Formula, Case, Functional, Remark, Result
reaction AlH(acac)* → Al(acac)* + H* on Cu(111), acac: acetylacetonate, rev-vdW-DF2, this method puts whole depositions too far uphill, reaction energy (each species adsorbed separately) -0.03 eV
"Si0.5Ge0.5(100)-(2×1), with one F on each dimer atom", "etch step (*Si)2(*SiF)GeF + F2(g) → (*Si)(*SiF)GeF2 + *SiF (F2 breaking the Ge-Si back bond), at a site where one Ge atom starts bonded to F at 1.74, Si at 2.40, Si at 2.41, Si at 2.46 Å, 1.22 nm² cell", RPBE//r2SCAN+rVV10, not checked against measurements; one random arrangement of the alloy, reaction energy (from the separated reactants to the product) -5.44 eV
breakup of adsorbed SiOC(CF3)(CHC(CF3)(O)) into surface-bound hfac and one Si adatom on the iridium (211) surface, hfac: hexafluoroacetylacetonate, rev-vdW-DF2, not checked against measurements, reaction energy (each species adsorbed separately) 0.31 eV
"Cu2O(100) model of the Cu native oxide, with 5.6 bridging OH sites per nm²", "reaction RuCp2 → C10H9Ru* + H* (by C-H scission, and then H2O leaves to the gas, taking the surface's OH with it; RuCp2 = bis(cyclopentadienyl)ruthenium), in-plane cell area 1.43 nm²", optB88-vdW//r2SCAN+rVV10, not checked against measurements; the gaseous product is hardly bound there, reaction energy (from the separated reactants to the adsorbed products) 0.30 eV
amorphous Si3N4 with 4.3×10¹⁴ cm⁻² NH2 and 4.3×10¹⁴ cm⁻² NH, "reaction [C5H7O2]* + WF6 → F* + [C5H7O2]WF5 at a full inhibitor layer of acetylacetone (enol) (bound by Hacac + NH2* → C5H7O2* + NH3; 3.4 per nm²), in-plane cell area 1.16 nm²", HSE06-D3(BJ)//r2SCAN+rVV10, not checked against measurements; its edge-sharing tetrahedra may be unusually reactive; one patch of a glass that a learned potential made; the slab has a lower form, reaction energy (from the separated reactants to the adsorbed products) -0.63 eV; reaction energy (from the separated reactants to the separated products) -0.12 eV
reaction Ta((CH3)3CN)(NH)* → Ta((CH3)3CN)N* + H* on N-terminated ε-TaN(10-11), -, optB88-vdW//rev-vdW-DF2, this method puts whole depositions too far uphill, reaction energy (each species adsorbed separately) -0.68 eV
fluorinated β-Ga2O3 (010) surface with an F coverage of 11.6 nm⁻², "ligand transfer F* + AlCl(CH3)2 → Cl* + AlF(CH3)2, which hands Cl to a top Ga atom (originally bonded to 3 F and 2 O; already with 1 Cl in place of as many F), 1.37 nm² slab cell", HSE06-D3(BJ)//r2SCAN+rVV10, "not checked against measurements; other bonds change too; the ligand ends on another atom; the surface is metastable, as it has a lower form", reaction energy (from the separated reactants to the separated products) -0.59 eV; desorption energy of the gaseous product 1.39 eV
H abstraction from N2H4* by Me-amd* yielding NH2NH* and HMe-amd* on the (111) surface of rhodium, "HMe-amd: N,N'-dimethylacetamidine, Me-amd: N,N'-dimethylacetamidinate", optB88-vdW//rev-vdW-DF2, not checked against measurements, reaction energy (each species adsorbed separately) -0.28 eV
4H-SiC(0001) with bilayer-height steps and H termination away from the reaction site, "reaction Br* + H* → HBr(g) (recombinative desorption) at an atom of a step's edge and the lower terrace's nearest (C-Br and Si-H), in-plane supercell area 2.62 nm²", r2SCAN+rVV10, "not checked against measurements; a state with two lone dangling bonds may have a lower, spin-polarized form", reaction energy (to the separated products) 2.57 eV
CH4* → CH3* + H* over Mo(110) with a CH3 precoverage of 5.3 per nm², slab cell with a surface area of 1.12 nm², r2SCAN+rVV10//rev-vdW-DF2, not checked against measurements, reaction energy (each species adsorbed separately) -0.05 eV
reaction Co(Cp)* → Co(cyclo[CCHCHCHCH])* + H* on Co/Si-terminated CoSi(100), -, rev-vdW-DF2, this method puts whole depositions too far uphill, reaction energy (each species adsorbed separately) 0.63 eV
Si(100)-(2×1):H with one H per dimer atom, "etch step (*Si)2(*SiH)SiH + HCl(g) → (*Si)2SiHCl + *SiH2 (HCl breaking the Si-Si dimer bond; doped with P; P in place of a subsurface Si, two bonds from the site), A_cell = 1.18 nm²", r2SCAN+rVV10, "not checked against measurements; a state is metallic, and so sensitive to the k-mesh; for very heavy doping, and the dopant's effect is uncertain by about 0.1 eV", reaction energy (from the separated reactants to the product) -0.78 eV
"splitting of surface-bound CH2NCH into surface-bound CH2NC and one hydrogen adatom on the nickel/silicon-terminated (010) face of NiSi (b the shortest axis, c the longest)", -, optB88-vdW//rev-vdW-DF2, not checked against measurements, reaction energy (each species adsorbed separately) 0.37 eV
amorphous Hf2Si2O5N2, "reaction Hf-N + HF → Hf-F + H-N of one molecule with one Hf-N bond, at one 2.09 Å bond picked for a low transition state, with the attacked Hf bonded to 3 O and 3 N, and the leaving N to 1 Si and 2 Hf at angles of 111° and 122° to the bond", PBE0-D3(BJ) on r2SCAN+rVV10 geometries, the same calculation in r2SCAN+rVV10 missed its lab check on reaction energies; a learned potential made the glass; other bonds change too; the search is unsure in glasses with a metal; the molecule falls apart with no barrier; the attacked bond doesn't fully break, "reaction energy (from the free gas and the empty glass, negative if favourable) -1.65 eV"
reaction SiH* → H* + Si* on Si-terminated TaSi2(10-12), -, RPBE//rev-vdW-DF2, not checked against measurements, reaction energy (each species adsorbed separately) 0.03 eV
amorphous SiO2 surface with an OH density of 4.1 nm⁻², "reaction Mo(CO)6 → Mo(CO)5* + CO at a full inhibitor layer of butylphosphonic acid (bound by BuPO3H2 + OH* → PC4H10O3* + H2O; 3.4 per nm²), less one molecule per cell,, in-plane cell area 1.45 nm²", HSE06-D3(BJ)//r2SCAN+rVV10, not checked against measurements; one patch of a glass that a learned potential made; the slab has a lower form, reaction energy (from the separated reactants to the adsorbed products) 0.95 eV; reaction energy (from the separated reactants to the separated products) 1.10 eV